First-principles data

| Compound | Space group | Case | Theory | Remark | Result |
|---|---|---|---|---|---|
| RuZnAs | P4/nmm, No. 129 | - | MACE-MPA-0 (machine-learned potential) | without LO-TO splitting | ω_max(Γ) 213 1/cm |
| W₃Ti | Immm, No. 71 | using the TiCr₃ cell parameters | SevenNet-0 (machine-learned potential) | doubtful: it relaxed to a cell whose proportions differ from the given one's by over 8%; without LO-TO splitting | ω_max(Γ) 408 1/cm |
| O1-NiO₂ | - | - | HSE06+D3(BJ) | - | computed direct band gap 2.909 eV |
| Nb₂V₂CN₃ | Amm2, No. 38 | - | DFT-PBEsol | - | E_f -1.02 eV/atom |
| Al₂AuAgO₄ | P6̄m2, No. 187 | uniaxial strain ∥ [0001]: +3% | DFT (r2SCAN) | - | strain energy Es 13.61 meV/atom; uniaxial tensile stress (negative in compression) 12.98 GPa |
| Cd₂Zn₂STe₃ | C2, No. 5 | - | HSEsol+SOC | - | computed bandgap 1.53 eV |
| SrSc2O4 | Ama2 | -0.5% biaxial strain in the (010) plane | r2SCAN+SOC | - | strain energy Es 0.262 meV/atom; average in-plane normal stress (+ tensile, − compressive) -0.492 GPa |
| AlCo₂La₂ | Immm, No. 71 | - | hybrid DFT (HSE06) | without LO-TO splitting | ω_max(Γ) 305 1/cm |
| MgZrF6 | Fm-3m | - | DFT-PBEsol | - | lowest zone-center optical phonon frequency (negative if imaginary) 30.03 1/cm |
| GaInS2 | R3m | - | SCAN | - | E_f -0.49 eV/atom |
| delta-SnAu | P6₃/mmc, No. 194 | uniaxial strain ∥ [0001]: -0.5% | rev-vdW-DF2 | - | lowest zone-center optical phonon frequency (negative if imaginary) 47.31 1/cm |
| WHf | P4/nmm, No. 129 | - | HSE12s | - | mean atomic volume 18.9 Å³ per atom |
| FeInBaF₆ | P3m1, No. 156 | - | hybrid DFT (HSE06) | - | computed bandgap 2.65 eV |
| SrSnSeTe | Pmm2 | - | hybrid DFT (HSE06) | - | lattice parameter along the a axis 4.462 Å; unit cell dimension b 6.334 Å; c-axis lattice parameter 4.755 Å; calculated density 5.101 g/cm³; mean nearest-neighbor separation 3.015 Å |
| FePb₂O₂F₂ | I4/mmm, No. 139 | - | DFT-PBEsol | - | computed bandgap 0.00 eV |
| InPt₃ | P6₃/mmc, No. 194 | - | r2SCAN+rVV10 | - | near-Fermi-level density of states (DOS, window half-width ≈ 0.2 eV) 0.795 states/eV per atom |